DFT results

With DFT (r2SCAN), we obtain for Mn$_{3}$NiCu$_{2}$ [P4$_{2}$/mmc] a lead of the best altermagnetic order over the best other of -92.1 meV per magnetic atom.

Calculations on Mn$_{3}$SnB (111) [Pm$\bar{3}$m] with DFT (r2SCAN) yield a surface energy of 1.51 J/m2.